Simulation summary

BaVF6 in R-3m / ωB97X / net magnetic moment: 0.12 μB/atom
tetragonal YRhC in P4₂/mmc / LDA (remark: doubtful: it includes the strain energy of another functional's geometry) / formation energy: -0.43 eV/atom
orthorhombic Ti₂FeCo₂ in Immm / PBEsol / density: 7.025 g/cm³ / mean distance to the nearest neighbour: 2.316 Å / lattice constant a: 3.873 Å / lattice constant b: 4.683 Å / lattice constant c: 7.023 Å / mean distance from the Ti site to its 15 nearest neighbours: 2.793 Å
Ti3VCr2N2 in P-3m1 / N12 / computed band gap: 0.00 eV
tetragonal Ti₄VN₄ in I4/m / LDA / computed band gap: 0.00 eV
tetragonal Sr₂PdLi in P4/mmm / vdW-DF2 / density of states within about 0.2 eV of the Fermi level: 0.595 states/eV per atom / mean Fermi velocity: 5.173 10⁵ m/s / shear modulus (Hill average): 12.43 GPa / Young's modulus (Hill average): 31.63 GPa / elastic constant C11: 52.19 GPa / elastic constant C12: 13.72 GPa
monoclinic NbMoW₅ in Cm / MACE-MPA-0 (machine-learned potential) / formation energy: -0.05 eV/atom
VCo6Ge6 in P6/mmm / r2SCAN / net magnetic moment: 0.64 μB/atom
layered perovskite Sr₂MoO₄ in I4/mmm, +2% uniaxial strain along [001] / r2SCAN / volume: 14.2 Å³/atom
tetragonal Ag₂AlGaS₄ in I4̄2m / PBEsol / volume: 20.8 Å³/atom
orthorhombic Cu₂Bi₂SnO₄SeS in Cmcm / r2SCAN / density of states within about 0.4 eV of the Fermi level: 0.169 states/eV per atom
trigonal VPt₃Se₆Te₂ in P3m1, -2% uniaxial strain along [11-20] / r2SCAN+D3(BJ) / net magnetic moment: 0.13 μB/atom
orthorhombic Sn₂BiSbS₅ in Cmc2₁ / r2SCAN0 / computed band gap: 1.28 eV
rhombohedral NiAgCu₅ in R3m, +2% biaxial strain in the (0001) plane, other dimensions held / SevenNet-l3i5 (machine-learned potential) / energy relative to the unstrained cell: 9.511 meV/atom / mean in-plane stress, positive in tension: 5.719 GPa
NaBa4Ta3O12 in Im-3m, +3% shear strain between [110] and [001] / r2SCAN+rVV10 / computed band gap: 3.43 eV
rhombohedral Fe₄ZnGa₃ in R3̄m / PBEsol / formation energy: -0.06 eV/atom